orthorhombic F₂I₂Nb [Immm, #71]
functional: r²SCAN+rVV10
m_h* (∥ a): 1.6 mₑ
effective hole mass along the crystallographic c axis: 2.3 mₑ

trigonal Mo₂SSe₂Te [P3m1, #156]
functional: r²SCAN+rVV10
stiffness coefficient c11: 177 GPa
stiffness coefficient c12: 50.5 GPa
stiffness coefficient c13: 11.7 GPa
stiffness coefficient c33: 49.7 GPa
stiffness coefficient c44: 15.9 GPa
stiffness coefficient c14: -0.1 GPa

rhombohedral AsP₃Sc₈Se₄ [R3̄m, #166]
functional: r²SCAN
DOS at the Fermi level: 0.41 per eV per atom

LaPd2SbAs [P4/nmm]
functional: r²SCAN
La 5d orbital occupancy per atom: 2.1
occupied La 5d band centre relative to E_F: -2.66 eV
La 4f orbital occupancy per atom: 0.2
occupied La 4f band centre relative to E_F: -1.86 eV
Pd 4d orbital occupancy per atom: 9.3
occupied Pd 4d band centre relative to E_F: -3.58 eV